Calculated properties

At the PBEsol level, Co₂PtNiAl₂ (space group #99) shows a C13 of 180.8 GPa, a C33 of 244.3 GPa, a C44 of 152.1 GPa, a highest spin magnetic moment among all atomic sites of 1.249 Bohr magnetons, a Poisson's ratio from the Hill-averaged bulk and shear moduli of 0.300 and a speed of sound (longitudinal, polycrystalline) of 5.760 km/s.
According to LDA, SnHfO₃ (space group #160) has a C13 of 93.07 GPa, a C33 of 170.7 GPa, a C44 of 54.97 GPa, a Poisson's ratio from the Hill-averaged bulk and shear moduli of 0.317, a speed of sound (longitudinal, polycrystalline) of 5.156 km/s and a polycrystalline shear wave velocity of 2.668 km/s.
According to PBEsol, Cu3TaSe3Te (space group R3m) has a C13 of 26.96 GPa, a C33 of 71.87 GPa, a C44 of 29.41 GPa, a Poisson's ratio from the Hill-averaged bulk and shear moduli of 0.237, a speed of sound (longitudinal, polycrystalline) of 3.302 km/s and a polycrystalline shear wave velocity of 1.938 km/s.
At the PBEsol level, B₅N₄Sb (space group #82) shows a C13 of 136.3 GPa, a C33 of 496.3 GPa, a C44 of 246.6 GPa, a Poisson's ratio from the Hill-averaged bulk and shear moduli of 0.169, a hardness (Vickers, empirical estimate) of 31.37 GPa and a speed of sound (longitudinal, polycrystalline) of 10.32 km/s.
According to PBEsol, InAl₄PAs₄ (space group #160) has a C13 of 38.41 GPa, a C33 of 138.1 GPa, a C44 of 32.32 GPa, a Poisson's ratio from the Hill-averaged bulk and shear moduli of 0.277, a hardness (Vickers, empirical estimate) of 5.603 GPa and a speed of sound (longitudinal, polycrystalline) of 5.534 km/s.
According to PBEsol, Sc₂Ga (space group #139) has a C13 of 62.16 GPa, a C33 of 105.8 GPa, a C44 of 73.12 GPa, an intraband plasma frequency ω_p (isotropic average) of 3.185 eV, a ħω_p,ab of 3.562 eV and an intraband plasma energy for polarisation parallel to the c axis of 2.248 eV.
According to PBEsol, BaAgCuSi (space group #160) has a C13 of 30.68 GPa, a C33 of 86.44 GPa, a C44 of 14.87 GPa, an intraband plasma frequency ω_p (isotropic average) of 4.586 eV, a ħω_p,ab of 5.223 eV and an intraband plasma energy for polarisation parallel to the c axis of 2.923 eV.
At the PBEsol level, CaMg₂H₆ (space group #123) shows a C13 of 30.75 GPa, a C33 of 95.42 GPa, a C44 of 15.04 GPa, a Poisson's ratio from the Hill-averaged bulk and shear moduli of 0.272, a speed of sound (longitudinal, polycrystalline) of 7.168 km/s and a polycrystalline shear wave velocity of 4.013 km/s.
At the PBEsol level, TiZn2Al (space group P4/mmm) shows a C13 of 74.04 GPa, a C33 of 196.9 GPa, a C44 of 90.90 GPa, a Poisson's ratio from the Hill-averaged bulk and shear moduli of 0.222, a speed of sound (longitudinal, polycrystalline) of 6.140 km/s and a polycrystalline shear wave velocity of 3.669 km/s.
At the PBEsol+D3(BJ) level, K2InH5 (space group P4/mmm) shows a C13 of 11.18 GPa, a C33 of 72.49 GPa, a C44 of 13.98 GPa, a Poisson's ratio from the Hill-averaged bulk and shear moduli of 0.238, a speed of sound (longitudinal, polycrystalline) of 3.822 km/s and a polycrystalline shear wave velocity of 2.242 km/s.
At the PBEsol level, MnPt₅ (space group #123) (remark: not the ground state) shows a C13 of 201.4 GPa, a C33 of 328.9 GPa, a C44 of 85.17 GPa, a highest spin magnetic moment among all atomic sites of 3.483 Bohr magnetons, a Poisson's ratio from the Hill-averaged bulk and shear moduli of 0.358 and a speed of sound (longitudinal, polycrystalline) of 4.224 km/s.
At the HSE06 level, ZnScS₂ (space group #166) shows a C13 of 23.09 GPa, a C33 of 159.4 GPa, a C44 of 32.43 GPa, a Poisson's ratio from the Hill-averaged bulk and shear moduli of 0.234, a speed of sound (longitudinal, polycrystalline) of 5.532 km/s and a polycrystalline shear wave velocity of 3.260 km/s.